Computed values

Q: What does r2SCAN+rVV10 give for KNa2Cu3Te3 [P-6m2, No. 187]?
A: The ΔH_f is -0.61 eV per atom.

Experiment gives MnSeO4 (Cmcm) an ordered moment of 4.76 μB (α, NiSO4 type, for Mn, 5 K, neutron diffraction).
Task: estimate the r2SCAN+U result for MnSeO4 [Cmcm, No. 63].
Answer: maximum local magnetic moment 4.22 μ_B, μ_0M_s 0.00 T and magnetic energy difference ΔE = E_other − E_FM (lowest-energy other order) -11 meV per magnetic atom

Q: What does DFT-PBE give for Ni6Si2B [P-62m, No. 189]?
A: The compression modulus is 213 GPa.

Q: What does r2SCAN+rVV10 give for RbMnO2 [P21/m]?
A: The atomic volume is 15.2 Å3/atom.

Task: estimate the r2SCAN+U result for Co2F3 [C2/c].
Answer: theoretical bandgap energy 0.40 eV

Task: estimate the DFT (r2SCAN) result for Li3BeH5 [Fm-3m].
Answer: atomic volume 8.5 Å3/atom

Q: What does r2SCAN+D4 give for YSc2Te2Br5 [P-1, No. 2]?
A: The crystallographic density D_x is 4.01 g cm⁻³ and the energy relative to the most stable decomposition products is 32 meV per atom.

Task: estimate the r2SCAN+D4 result for Bi4O5Se [P2/c, No. 13].
Answer: atomic volume 17.7 Å3/atom

Task: estimate the an optimally tuned hybrid (PBE-based) result for Li6YScO6 [R3, No. 146].
Answer: tuned SR EXX fraction 30.4 % and mean-square spread of the Wannier orbital chosen for optimal tuning 1.02 Å²

Task: estimate the HSE06+D3 result for BeGeF4 [P21/m, No. 11].
Answer: electronic dielectric constant 2.29, lowest optical phonon frequency at Γ 42 1/cm and highest phonon frequency at Γ with the non-analytical term correction 962 1/cm

Q: What does r2SCAN+rVV10 give for CsRbO [P4/nmm, No. 129]?
A: The atomic volume is 26.1 Å3/atom.

Task: estimate the DFT (r2SCAN) result for TiNbAs [P4/nmm].
Answer: magnetic moment 0.00 μ_B/atom